gaseous Sc(tfac)3, tfac: trifluoroacetylacetonato by PBE0-D3(BJ) => shortest Sc-O distance, centre to ligand 2.082 Å, longest Sc-O bond length, centre to ligand 2.093 Å, IAO atomic charge at the Sc center 1.49 e, Bader charge of the central Sc atom 2.22 e
gaseous ScO(OH), name: hydroxooxoscandium by ωB97X-D3(BJ) => minimum Sc–O distance between central atom and ligand 1.679 Å, largest Sc–O separation between centre and ligand 1.927 Å, O–Sc–O valence angle 126 °